Computed values

a-InGaZnO4, 13 O atoms (those within 4 Å of the defect) at an O vacancy holding one H (charge -1; as H on metal; the missing O was bonded to 1 In and 3 Ga; nearest metals Ga at 2.0 Å, Ga at 2.2 Å, Ga at 2.5 Å, In at 2.5 Å and In at 2.9 Å); DFT-r2SCAN (remark: not checked against measurements; a learned potential made the glass; metals trap two of the electrons, and in HSE06 such forms are almost never as stable as charge +1; without the cell's charged background, about 0.2 eV higher per unit of positive charge); average initial-state O 1s core-level binding energy shift relative to the same atoms in the defect-free structure: 0.04 eV
amorphous In-Ga-Zn-O (In:Ga:Zn = 3:2:1), 14 non-hydroxyl O atoms (those within 4 Å of the defect) at interstitial H (charge +1; as a hydroxyl; nearest metals Zn at 2.4 Å, Ga at 2.5 Å, In at 2.6 Å, In at 2.9 Å and Ga at 3.0 Å); DFT-r2SCAN (remark: not checked against measurements; a learned potential made the glass; without the cell's charged background, about 0.2 eV higher per unit of positive charge); average initial-state O 1s core-level binding energy shift relative to the same atoms in the defect-free structure: 0.16 eV
amorphous Al2O3 on SnO(001), model's 7 O atoms bonded to four Al in the amorphous Al2O3 in a stack; PBEsol on HSE06+D3(BJ) geometries (remark: atoms' shifts narrowly missed their lab check; one small model of the interface; includes this model's interface dipole); mean O 1s chemical shift (initial state) from the average binding energy in the bulk-like SnO region: -0.05 eV; minimum initial-state ΔBE(O 1s) vs. mean line in the SnO interior: -0.74 eV; maximum initial-state O 1s binding energy shift relative to the average line inside the SnO: 0.43 eV
amorphous La2O3 on amorphous SiO2, model's 6 O atoms bonded to three La in the amorphous La2O3 in a stack; PBEsol on HSE06 geometries (remark: atoms' shifts narrowly missed their lab check; one small model of the interface); mean initial-state O 1s binding energy shift relative to the average in the amorphous La2O3 interior: -0.13 eV; initial-state O 1s XPS shift (minimum, referenced to the average peak position inside the amorphous La2O3 film): -0.40 eV; maximum initial-state O 1s binding energy minus the corresponding average inside the amorphous La2O3: 0.01 eV
ZrO2/SiO2 gate stack on Si(001), model's 22 O atoms bonded to two Si in the amorphous SiO2 on the channel's lower face in a stack; PBEsol on HSE06 geometries (remark: atoms' shifts narrowly missed their lab check; one small model of the interface; includes this model's interface dipole); mean O 1s binding energy shift in the initial-state approximation with respect to the average line position within the amorphous SiO2 on top of the channel: 0.06 eV; minimum initial-state ΔBE(O 1s) vs. the interior average of the amorphous SiO2 on top of the channel: -0.54 eV; maximum initial-state O 1s core-level shift relative to the mean line inside the amorphous SiO2 on the upper face of the channel: 0.68 eV
amorphous indium-zinc oxide (5:1 In:Zn), 11 O atoms (those within 4 Å of the defect) at an O vacancy (charge +2; the missing O was bonded to 2 In and 1 Zn; nearest metals In at 1.9 Å, Zn at 2.0 Å, In at 2.2 Å, In at 3.0 Å and In at 3.2 Å); DFT-r2SCAN (remark: not checked against measurements; a learned potential made the glass; the structure isn't a minimum in HSE06; without the cell's charged background, about 0.2 eV higher per unit of positive charge); average initial-state O 1s core-level binding energy shift relative to the same atoms in the defect-free structure: 0.13 eV
amorphous SiO2 on amorphous InGaZnO4 (model 2), model's 6 O atoms bonded to one Ga, one In and one Zn in the amorphous InGaZnO4 in a stack; PBEsol on HSE06 geometries (remark: atoms' shifts narrowly missed their lab check; one small model of the interface); mean initial-state O 1s binding energy shift relative to the average in the amorphous InGaZnO4 interior: -0.20 eV; initial-state O 1s XPS shift (minimum, referenced to the average peak position inside the amorphous InGaZnO4 film): -0.48 eV; maximum initial-state O 1s binding energy minus the corresponding average inside the amorphous InGaZnO4: 0.02 eV
amorphous In-Ga-Zn-O (In:Ga:Zn = 2:1:2), 10 O atoms (those within 4 Å of the defect) at interstitial H (charge -1; as H on metal; nearest metals Zn at 1.7 Å, In at 1.8 Å, In at 2.4 Å, In at 3.1 Å and Zn at 3.6 Å); DFT-r2SCAN (remark: not checked against measurements; a learned potential made the glass; usually not the lowest form at this charge; without the cell's charged background, about 0.2 eV higher per unit of positive charge); average initial-state O 1s core-level binding energy shift relative to the same atoms in the defect-free structure: -0.11 eV
amorphous In-Ga-Zn oxide (In:Ga:Zn = 1:2:1), 13 O atoms (those within 4 Å of the defect) at an O vacancy holding one H (charge +1; as H on metal; the missing O was bonded to 1 In, 1 Ga and 1 Zn; nearest metals Ga at 1.8 Å, In at 2.1 Å, Zn at 2.5 Å, Ga at 2.8 Å and Zn at 3.4 Å); DFT-r2SCAN (remark: not checked against measurements; a learned potential made the glass; without the cell's charged background, about 0.2 eV higher per unit of positive charge); average initial-state O 1s core-level binding energy shift relative to the same atoms in the defect-free structure: 0.19 eV
amorphous gallium-zinc oxide (1:2 Ga:Zn), 12 O atoms (those within 4 Å of the defect) at interstitial H (charge -1; as H on metal; nearest metals Zn at 1.7 Å, Zn at 1.7 Å, Zn at 2.8 Å, Ga at 2.8 Å and Zn at 3.1 Å); DFT-r2SCAN (remark: not checked against measurements; a learned potential made the glass; usually not the lowest form at this charge; without the cell's charged background, about 0.2 eV higher per unit of positive charge); average initial-state O 1s core-level binding energy shift relative to the same atoms in the defect-free structure: -0.12 eV
amorphous In-Ga-Zn-O (In:Ga:Zn = 3:1:2), 13 O atoms (those within 4 Å of the defect) at an O vacancy holding one H (charge +1; as H on metal; the missing O was bonded to 3 In and 1 Zn; nearest metals Zn at 1.7 Å, In at 2.2 Å, In at 2.5 Å, In at 2.6 Å and In at 3.4 Å); DFT-r2SCAN (remark: not checked against measurements; a learned potential made the glass; includes a lasting rearrangement of the glass; without the cell's charged background, about 0.2 eV higher per unit of positive charge); average initial-state O 1s core-level binding energy shift relative to the same atoms in the defect-free structure: 0.07 eV
amorphous In-Ga-Zn oxide (In:Ga:Zn = 5:1:6), 12 O atoms (those within 4 Å of the defect) at an O vacancy (charge 0; the missing O was bonded to 2 In and 2 Zn; nearest metals Zn at 1.7 Å, In at 1.8 Å, In at 2.0 Å, Zn at 2.4 Å and Zn at 3.1 Å); DFT-r2SCAN (remark: not checked against measurements; a learned potential made the glass); average initial-state O 1s core-level binding energy shift relative to the same atoms in the defect-free structure: -0.01 eV
a-HfO2-coated a-InGaZnO4, model's 4 O atoms bonded to two Hf and one Zn in the amorphous HfO2 in a stack; PBEsol on HSE06 geometries (remark: atoms' shifts narrowly missed their lab check; one small model of the interface; the band offset between the layers probably has the wrong sign); mean initial-state O 1s binding energy shift relative to the average in the amorphous InGaZnO4 interior: -0.70 eV; initial-state O 1s XPS shift (minimum, referenced to the average peak position inside the amorphous InGaZnO4 film): -0.94 eV; maximum initial-state O 1s binding energy minus the corresponding average inside the amorphous InGaZnO4: -0.42 eV
amorphous In-Ga-Zn-O (In:Ga:Zn = 5:1:3), 20 O atoms (those within 4 Å of the defect) at an O vacancy holding one H (charge +1; as H on metal; the missing O was bonded to 3 In and 1 Zn; nearest metals Zn at 1.6 Å, In at 2.1 Å, In at 2.6 Å, Zn at 3.0 Å and In at 3.0 Å); DFT-r2SCAN (remark: not checked against measurements; a learned potential made the glass; without the cell's charged background, about 0.2 eV higher per unit of positive charge); average initial-state O 1s core-level binding energy shift relative to the same atoms in the defect-free structure: 0.03 eV
amorphous In-Ga-Zn-O (In:Ga:Zn = 1:4:1), 12 O atoms (those within 4 Å of the defect) at an O vacancy (charge +2; the missing O was bonded to 1 In and 2 Ga; nearest metals Ga at 2.1 Å, Ga at 2.3 Å, Ga at 2.5 Å, In at 2.9 Å and Ga at 2.9 Å); DFT-r2SCAN (remark: not checked against measurements; a learned potential made the glass; without the cell's charged background, about 0.2 eV higher per unit of positive charge); average initial-state O 1s core-level binding energy shift relative to the same atoms in the defect-free structure: 0.27 eV
a-Ga2O3, 14 O atoms (those within 4 Å of the defect) at an O vacancy (charge 0; the missing O was bonded to 3 Ga; nearest metals Ga at 1.5 Å, Ga at 1.7 Å, Ga at 2.0 Å, Ga at 2.8 Å and Ga at 3.1 Å); DFT-r2SCAN (remark: not checked against measurements; a learned potential made the glass); average initial-state O 1s core-level binding energy shift relative to the same atoms in the defect-free structure: 0.06 eV
a-SiO2 on (-201)-oriented β-Ga2O3, model's 3 O atoms bonded to three Ga and one Si in the amorphous SiO2 in a stack; PBEsol on HSE06 geometries (remark: atoms' shifts narrowly missed their lab check; one small model of the interface; includes this model's interface dipole); mean initial-state O 1s binding-energy shift (relative to the mean line inside the β-Ga2O3): 0.47 eV; lowest initial-state O 1s binding-energy shift (relative to the mean line inside the β-Ga2O3): 0.21 eV; highest initial-state O 1s binding-energy shift (relative to the mean line inside the β-Ga2O3): 0.76 eV
amorphous Al2O3 on amorphous InGaZn4O7, model's 5 O atoms bonded to three Al and one Zn in the amorphous Al2O3 in a stack; PBEsol on HSE06 geometries (remark: atoms' shifts narrowly missed their lab check; one small model of the interface; includes this model's interface dipole); mean initial-state O 1s binding energy shift relative to the average in the amorphous InGaZn4O7 interior: -0.61 eV; initial-state O 1s XPS shift (minimum, referenced to the average peak position inside the amorphous InGaZn4O7 film): -0.92 eV; maximum initial-state O 1s binding energy minus the corresponding average inside the amorphous InGaZn4O7: -0.31 eV
HfO2-covered GaN(0001), model's 2 O atoms bonded to one Ga and one Hf in the amorphous HfO2 in a stack; PBEsol on HSE06 geometries (remark: atoms' shifts narrowly missed their lab check; one small model of the interface); mean initial-state O 1s binding energy shift relative to the average in the amorphous HfO2 interior: -0.57 eV; initial-state O 1s XPS shift (minimum, referenced to the average peak position inside the amorphous HfO2 film): -0.64 eV; maximum initial-state O 1s binding energy minus the corresponding average inside the amorphous HfO2: -0.49 eV
a-Al2O3 with Mo(110) top and bottom electrodes, model's 70 O atoms bonded to three Al in the amorphous Al2O3 in a stack; PBEsol on r2SCAN geometries (remark: atoms' shifts narrowly missed their lab check; one small model of the interface; the stack has a lower, rebuilt form; the shift's zero is unsure by a few tenths of an eV); mean initial-state ΔEB(O 1s) relative to the mean EB at 3–5.5 Å from the metal in amorphous Al2O3: -0.08 eV; minimum initial-state contribution to the O 1s binding-energy shift, measured from the mean line 3 to 5.5 Å into the amorphous Al2O3 from the metal: -1.10 eV; maximum O 1s initial-state CLS with respect to the average line position 3–5.5 Å from the metal in a-Al2O3: 0.91 eV
a-SiO2 with Pt(111) top and bottom electrodes, model's 72 O atoms bonded to two Si in the amorphous SiO2 in a stack; PBEsol on r2SCAN geometries (remark: atoms' shifts narrowly missed their lab check; one small model of the interface; the stack has a lower, rebuilt form; the shift's zero is unsure by a few tenths of an eV); mean initial-state ΔEB(O 1s) relative to the mean EB at 3–5.5 Å from the metal in amorphous SiO2: -0.01 eV; minimum initial-state contribution to the O 1s binding-energy shift, measured from the mean line 3 to 5.5 Å into the amorphous SiO2 from the metal: -0.50 eV; maximum O 1s initial-state CLS with respect to the average line position 3–5.5 Å from the metal in a-SiO2: 0.27 eV
amorphous In-Ga-Zn-O (In:Ga:Zn = 1:1:4), 12 non-hydroxyl O atoms (those within 4 Å of the defect) at interstitial H (charge +1; as a hydroxyl; nearest metals Zn at 2.4 Å, Zn at 2.4 Å, Zn at 2.5 Å, Zn at 2.7 Å and Zn at 2.8 Å); DFT-r2SCAN (remark: not checked against measurements; a learned potential made the glass; without the cell's charged background, about 0.2 eV higher per unit of positive charge); average initial-state O 1s core-level binding energy shift relative to the same atoms in the defect-free structure: 0.01 eV
amorphous In-Ga-Zn oxide (In:Ga:Zn = 2:1:1), 18 O atoms (those within 4 Å of the defect) at an O vacancy holding one H (charge -1; as H on metal; the missing O was bonded to 2 In and 1 Ga; nearest metals Ga at 1.5 Å, In at 1.7 Å, In at 2.3 Å, Ga at 3.8 Å and In at 3.9 Å); DFT-r2SCAN (remark: not checked against measurements; a learned potential made the glass; metals trap two of the electrons, and in HSE06 such forms are almost never as stable as charge +1; without the cell's charged background, about 0.2 eV higher per unit of positive charge); average initial-state O 1s core-level binding energy shift relative to the same atoms in the defect-free structure: -0.09 eV
amorphous In-Ga-Zn-O (In:Ga:Zn = 4:1:1), 16 O atoms (those within 4 Å of the defect) at an O vacancy holding two H (charge 0; as two H on metals; the missing O was bonded to 4 In; nearest metals In at 2.2 Å, In at 2.2 Å, In at 2.2 Å, In at 2.3 Å and In at 3.7 Å); DFT-r2SCAN (remark: not checked against measurements; a learned potential made the glass; includes a lasting rearrangement of the glass); average initial-state O 1s core-level binding energy shift relative to the same atoms in the defect-free structure: -0.07 eV
amorphous indium-gallium oxide (1:2 In:Ga), 13 O atoms (those within 4 Å of the defect) at an O vacancy (charge 0; the missing O was bonded to 1 In and 2 Ga; nearest metals Ga at 1.6 Å, Ga at 1.8 Å, In at 2.2 Å, Ga at 3.2 Å and Ga at 3.5 Å); DFT-r2SCAN (remark: not checked against measurements; a learned potential made the glass); average initial-state O 1s core-level binding energy shift relative to the same atoms in the defect-free structure: 0.05 eV
amorphous In-Ga-Zn-O (In:Ga:Zn = 4:2:3), 10 O atoms (those within 4 Å of the defect) at an O vacancy (charge +2; the missing O was bonded to 1 In, 1 Ga and 1 Zn; nearest metals Zn at 2.2 Å, In at 2.2 Å, Ga at 2.3 Å, Zn at 3.3 Å and In at 3.4 Å); DFT-r2SCAN (remark: not checked against measurements; a learned potential made the glass; without the cell's charged background, about 0.2 eV higher per unit of positive charge); average initial-state O 1s core-level binding energy shift relative to the same atoms in the defect-free structure: -0.04 eV
amorphous indium-gallium oxide (3:1 In:Ga), 12 O atoms (those within 4 Å of the defect) at an O vacancy (charge +2; the missing O was bonded to 3 In and 1 Ga; nearest metals In at 2.4 Å, In at 2.4 Å, In at 2.7 Å, Ga at 3.0 Å and Ga at 3.5 Å); DFT-r2SCAN (remark: not checked against measurements; a learned potential made the glass; includes a lasting rearrangement of the glass; without the cell's charged background, about 0.2 eV higher per unit of positive charge); average initial-state O 1s core-level binding energy shift relative to the same atoms in the defect-free structure: -0.11 eV
amorphous In-Ga-Zn oxide (In:Ga:Zn = 1:1:2), 10 non-hydroxyl O atoms (those within 4 Å of the defect) at interstitial H (charge +1; as a hydroxyl; nearest metals Zn at 2.5 Å, Zn at 2.6 Å, In at 2.7 Å, In at 2.8 Å and Ga at 2.9 Å); DFT-r2SCAN (remark: not checked against measurements; a learned potential made the glass; includes a lasting rearrangement of the glass; without the cell's charged background, about 0.2 eV higher per unit of positive charge); average initial-state O 1s core-level binding energy shift relative to the same atoms in the defect-free structure: 0.06 eV
amorphous indium-gallium oxide (1:1 In:Ga), 12 O atoms (those within 4 Å of the defect) at interstitial H (charge -1; as H on metal; nearest metals Ga at 1.7 Å, Ga at 2.2 Å, In at 2.3 Å, In at 2.9 Å and Ga at 3.1 Å); DFT-r2SCAN (remark: not checked against measurements; a learned potential made the glass; usually not the lowest form at this charge; includes a lasting rearrangement of the glass; without the cell's charged background, about 0.2 eV higher per unit of positive charge); average initial-state O 1s core-level binding energy shift relative to the same atoms in the defect-free structure: -0.16 eV
m-phase HfO2(010) film between TiN(001) contacts with 7.5 added oxygen atoms per square nanometer, model's 50 O atoms bonded to four Hf in the monoclinic HfO2(010) in a stack; PBEsol on r2SCAN geometries (remark: atoms' shifts narrowly missed their lab check; one small model of the interface; the shift's zero is unsure by a few tenths of an eV); average initial-state O 1s core-level shift relative to the mean binding energy 3–5.5 Å from the metal in monoclinic HfO2(010): 0.23 eV; lowest initial-state ΔEB(O 1s) w.r.t. the mean EB of sites 3–5.5 Å from the metal in monoclinic HfO2(010): -0.08 eV; highest initial-state ΔEB(O 1s) relative to the mean EB between 3 and 5.5 Å from the metal in monoclinic HfO2(010): 0.36 eV
amorphous indium-zinc oxide (2:1 In:Zn), 20 O atoms (those within 4 Å of the defect) at an O vacancy holding one H (charge -1; as H on metal; the missing O was bonded to 3 In and 1 Zn; nearest metals Zn at 1.8 Å, In at 1.8 Å, In at 2.2 Å, Zn at 2.9 Å and In at 3.2 Å); DFT-r2SCAN (remark: not checked against measurements; a learned potential made the glass; it may ionize in a larger cell; metals trap two of the electrons, and in HSE06 such forms are almost never as stable as charge +1; without the cell's charged background, about 0.2 eV higher per unit of positive charge); average initial-state O 1s core-level binding energy shift relative to the same atoms in the defect-free structure: 0.01 eV
amorphous In-Ga-Zn-O (In:Ga:Zn = 2:2:1), 13 O atoms (those within 4 Å of the defect) at interstitial H (charge -1; as H on metal; nearest metals Zn at 1.6 Å, In at 1.9 Å, In at 3.0 Å, Zn at 3.3 Å and Zn at 3.3 Å); DFT-r2SCAN (remark: not checked against measurements; a learned potential made the glass; usually not the lowest form at this charge; includes a lasting rearrangement of the glass; without the cell's charged background, about 0.2 eV higher per unit of positive charge); average initial-state O 1s core-level binding energy shift relative to the same atoms in the defect-free structure: -0.01 eV